formula	space group	system	functional	remark	result
NbTi3P2	I4mm	-	DFT-PBEsol	doubtful: the average over energy may be far from the value at the Fermi level itself, and can even change the other way	density of states within about 0.2 eV of the Fermi level 0.645 states/eV per atom
Rb₂CuPo₂	Ibam	+1.5% equibiaxial strain in (001)	r2SCAN-L	-	density of states within about 0.2 eV of the Fermi level 0.947 states/eV per atom
NaRuO₃	R3̄m	-	DFT-PBEsol	-	density of states within about 0.2 eV of the Fermi level 0.510 states/eV per atom
Pd6SbTe2	I4mm	-	r2SCAN-L	-	density of states within about 0.2 eV of the Fermi level 0.535 states/eV per atom
NbRuIrCu	Pmmm	+1.2% biaxial strain in the (001) plane	revTPSS	-	density of states within about 0.2 eV of the Fermi level 0.910 states/eV per atom; mean Fermi velocity 2.933 10⁵ m/s; energy relative to the unstrained cell 4.429 meV/atom; mean in-plane stress, positive in tension 4.333 GPa
Pd₃In	Pm3̄m	ε = +1.6% along [111], all other strain components zero	DFT (LDA)	-	density of states within about 0.2 eV of the Fermi level 0.863 states/eV per atom; mean Fermi velocity 3.370 10⁵ m/s
Mg2ZnAl	P63/mmc	-	DFT (LDA)	-	density of states within about 0.2 eV of the Fermi level 0.320 states/eV per atom
Ni2CuSn	Fm-3m	-	v2-sregTM	-	density of states within about 0.2 eV of the Fermi level 0.536 states/eV per atom; mean Fermi velocity 6.267 10⁵ m/s
Co₂PtPdNi₄	Pmm2	-	optB88-vdW+SOC	-	density of states within about 0.2 eV of the Fermi level 1.509 states/eV per atom; largest spin moment on one atom 1.759 μB; largest orbital moment on one atom, in size 0.105 μB
AuGa	P2₁/m	-	DFT (r2SCAN)	-	density of states within about 0.2 eV of the Fermi level 0.255 states/eV per atom
Nb₅Se₂	I4/mmm	with the lattice vectors of Nb₅Te₂	r2SCAN+rVV10	-	density of states within about 0.2 eV of the Fermi level 0.832 states/eV per atom
AgSmS₂	R3̄m	-	DFT-PBEsol	-	density of states within about 0.2 eV of the Fermi level 2.316 states/eV per atom; mean Fermi velocity 0.551 10⁵ m/s; spin polarisation near the Fermi level 98.89 %; shear modulus (Hill average) 17.44 GPa; Young's modulus (Hill average) 48.40 GPa; elastic constant C11 121.9 GPa
NiAuSb₄	P4/mmm	-	SCAN	-	density of states within about 0.2 eV of the Fermi level 0.390 states/eV per atom
Mn₂NiMoO₆	R3	-	EV93	doubtful	density of states within about 0.2 eV of the Fermi level 0.532 states/eV per atom; spin polarisation near the Fermi level -29.47 %; largest spin moment on one atom 3.759 μB
Hf₂VS₂Se₄	Cm	with the lattice vectors of Hf₂TaS₂Se₄	DFT (LDA)	-	density of states within about 0.2 eV of the Fermi level 0.510 states/eV per atom; spin polarisation near the Fermi level 82.35 %; largest spin moment on one atom 1.153 μB
V₃S₅Se	P3m1	-	TM	-	density of states within about 0.2 eV of the Fermi level 0.381 states/eV per atom; spin polarisation near the Fermi level -54.16 %; largest spin moment on one atom 0.843 μB
CaCoNiSi₂	I4̄m2	with the lattice vectors of CaCoNiGe₂	optPBE-vdW	-	density of states within about 0.2 eV of the Fermi level 0.657 states/eV per atom; spin polarisation near the Fermi level -3.53 %; largest spin moment on one atom 0.586 μB
HfNbF₆	Fm3̄m	+1% equibiaxial strain in (111)	LAK	-	density of states within about 0.2 eV of the Fermi level 1.384 states/eV per atom
Pd₅Au₂Cu	I4/mmm	ε = +2.25% along [100], all other strain components zero	DFT (r2SCAN)	-	density of states within about 0.2 eV of the Fermi level 0.906 states/eV per atom; energy relative to the unstrained cell 5.529 meV/atom; uniaxial stress, positive in tension 5.071 GPa
2H-niobium(IV) selenide	-	-	HSE06+D3(BJ)	-	density of states within about 0.2 eV of the Fermi level 0.732 states/eV per atom
LaAu₄Al₃	P4/mmm	-	DFT (r2SCAN)	-	density of states within about 0.2 eV of the Fermi level 0.506 states/eV per atom; shear modulus (Hill average) 29.06 GPa; Young's modulus (Hill average) 79.60 GPa; elastic constant C11 143.0 GPa; elastic constant C12 62.25 GPa; elastic constant C13 87.22 GPa
RuPt₄NiSi₄	Amm2	-	N12	-	density of states within about 0.2 eV of the Fermi level 0.478 states/eV per atom
Mg2IrO4	P2/m	-	SCAN+rVV10	-	density of states within about 0.2 eV of the Fermi level 0.196 states/eV per atom; spin polarisation near the Fermi level -70.13 %; largest spin moment on one atom 0.554 μB
IrCu₄Ag₄	I4/mmm	-	SOGGA11	-	density of states within about 0.2 eV of the Fermi level 0.396 states/eV per atom
HfZrN₂	Pmmn	-	DFT (r2SCAN)	-	density of states within about 0.2 eV of the Fermi level 0.296 states/eV per atom
Sc₄PtAu₂Ga	R3̄m	with the lattice vectors of Sc₄PtCu₂Ga	HSE12s	-	density of states within about 0.2 eV of the Fermi level 0.461 states/eV per atom
Mn₂Pt₃Al	P4mm	with the lattice vectors of Mn₂Au₃Al	mBEEF	-	density of states within about 0.2 eV of the Fermi level 0.580 states/eV per atom; spin polarisation near the Fermi level -11.88 %; largest spin moment on one atom 4.124 μB
V₂CrMo	P4/mmm	-	HISS	-	density of states within about 0.2 eV of the Fermi level 0.617 states/eV per atom; mean Fermi velocity 6.528 10⁵ m/s; elastic constant C11 233.5 GPa; elastic constant C12 317.8 GPa; elastic constant C13 197.5 GPa; elastic constant C33 363.6 GPa
Ti₄AgAl₅	P4/mmm	-	HSEsol	-	density of states within about 0.2 eV of the Fermi level 0.409 states/eV per atom
Ga₅SiTe₄	I4/m	-	DFT-PBEsol	-	density of states within about 0.2 eV of the Fermi level 0.269 states/eV per atom
Y₄SnN₅	I4/m	-	DFT (r2SCAN)	-	density of states within about 0.2 eV of the Fermi level 0.237 states/eV per atom
SnTe₃	Cmcm	-	rVV10	doubtful: it relaxed to a cell whose proportions differ from the given one's by over 8%	density of states within about 0.2 eV of the Fermi level 0.522 states/eV per atom; energy relative to the P4/nmm structure 21.51 meV/atom